At the PET-OMat-S+D3(BJ) (machine-learned potential) level, monoclinic AlBiO3 (space group C2/m, No. 12) (+2% biaxial strain in the (001) plane, other dimensions held) shows a strain energy of 8.109 meV/atom and a mean in-plane stress (negative in compression) of 4.968 GPa.

According to PET-MAD-S 1.6 (machine-learned potential), hexagonal ordered InSb0.5As0.5 (space group P-6m2, No. 187) (at 1 GPa) has a V/N of 25.3 A^3/atom.